Simulation summary

GGA-PBEsol run on orthorhombic NiCuO₄ [Imma], (110) surface plane, 7.9 Å thick film finished: WF = 6.71 eV
GGA-PBE run on tantalum(IV) carbide, (110) thin film, approximately 8 Å thick, with Nb on the outermost Ta sites finished: WF = 3.92 eV
r²SCAN run on rock-salt ZrN [Fm-3m], (001) surface, 6.8 Å film (remark: doubtful) finished: WF = 2.07 eV [lab value: ZrN (Fm-3m): work function 3.9 eV]
GGA-PBE run on trigonal Ta₂NbC₃ [P3̄m1], (101̄0) surface plane, 5.5 Å thick film finished: WF = 4.28 eV
r²SCAN run on half-Heusler NiMnSb [F4̄3m], (110) surface plane, 8.2 Å thick film finished: WF = 4.47 eV
PBE+D3(BJ) run on monoclinic Hf₂Zr₂Se₅Te₃ [Pm], 2D form, 2L (remark: doubtful) finished: WF = 4.88 eV
PBE+D4 run on 4H-copper [P6₃/mmc], (0001) surface plane, 4.2 Å thick film finished: WF = 4.72 eV [lab value: Cu (Fm-3m): work function 4.7 eV (approximate value, photoelectric)]
GGA-PBEsol run on rhombohedral HfZrC₂ [R3̄m], (101̄0) surface plane, 5.7 Å thick film finished: WF = 3.98 eV
GGA-PBE run on hexagonal ZrWC₂ [P6̄m2], (112̄0) surface plane, 9.3 Å thick film finished: WF = 3.83 eV
r²SCAN run on hexagonal MoRu [P6̄m2], (112̄0) surface plane, 6.9 Å thick film finished: WF = 4.13 eV
GGA-PBE run on tetragonal NbTaC₂ [P4/mmm], (110) surface plane, 4.5 Å thick film finished: WF = 3.34 eV
GGA-PBEsol run on CoPtNi, (001) thin film, t_film ≈ 13 Å, surface ∥ parent {0001}_hex finished: WF = 4.97 eV
GGA-PBEsol run on Zr₃Al, (0001) thin film, approximately 10 Å thick, with Hf on the outermost Zr sites finished: WF = 4.27 eV
GGA-PBEsol run on S phase (MgCuAl₂), (001) surface plane, 14.1 Å thick film finished: WF = 4.31 eV
GGA-PBEsol run on RuNiAl2 [P4/mmm], (110) surface, 8.4 Å film finished: WF = 4.87 eV
GGA-PBE run on monoclinic Hf₂WTiC₄ [C2/m], (010) surface plane, 4.8 Å thick film finished: WF = 3.81 eV
r2SCAN+SOC run on hexagonal Zr₃C₂N [P6₃22], (101̄0) surface plane, 9.7 Å thick film finished: WF = 3.35 eV
GGA-PBEsol run on B2 MgAu, (110) surface plane, 11.5 Å thick film finished: WF = 4.13 eV
GGA-PBE run on HfTiSi₂, (010) thin film, slab thickness of about 10 Å, indexed in the ordered cell, Hf atoms nearest the surface replaced with Nb finished: WF = 4.09 eV
r²SCAN run on tetragonal tetrapalladium sulfide [P4̄2₁c], (100) surface plane, 10.2 Å thick film finished: WF = 4.80 eV
GGA-PBE run on 1H-CaAlSi, (112̄0) surface plane, 16.8 Å thick film finished: WF = 4.12 eV
HSEsol run on FeSi-type RuSi [P213], (001) surface, 11.7 Å film (remark: doubtful: the k-mesh, or the interpolation on it, may be too coarse) finished: WF = 4.93 eV
r²SCAN run on Os [P63/mmc], (10-10) surface, 11.9 Å film finished: WF = 5.13 eV [lab value: work function 5.34 eV (single crystal, (10-10) face)]
PBE+SOC run on Ta2WS6, sheet finished: WF = 5.84 eV
r²SCAN run on Cu5Zn2 [R-3m], (11-20) surface, 3.9 Å film finished: WF = 4.11 eV
GGA-PBEsol run on monoclinic GaAl [Cm], (010) surface plane, 4.5 Å thick film finished: WF = 4.36 eV
revPBE run on WP [P-6m2], (11-20) surface, 8.0 Å film finished: WF = 4.46 eV
GGA-PBE run on tantalum disulphide, 2D form finished: WF = 5.09 eV
PBE+D3 run on tetragonal CuSnO₂ [P4mm], 2D form, 2L (remark: doubtful) finished: WF = 5.16 eV
r²SCAN run on RuIrSi₂, (110) thin film, ~15 Å thick finished: WF = 4.85 eV
r²SCAN run on rhombohedral TiCrC₂ [R3̄m], (112̄0) surface plane, 5.9 Å thick film (remark: doubtful) finished: WF = 4.28 eV
LDA run on orthorhombic NbPS [Immm], (001) surface plane, 17.8 Å thick film finished: WF = 5.30 eV